Simulation summary

* YScPt2Ag2 (Pm): PET-MAD-S 1.6 (machine-learned potential) (remark: doubtful) enthalpy of mixing ΔH_mix from the Cmcm end members YPtAg and ScPtAg 23.07 meV/atom
* Ag4 Pt4 Sc1 Y3 (Cm, no. 8): HSE12+SOC (remark: doubtful: it includes the strain energy of another functional's geometry) enthalpy of mixing ΔH_mix from the Cmcm end members YPtAg and ScPtAg 9.831 meV/atom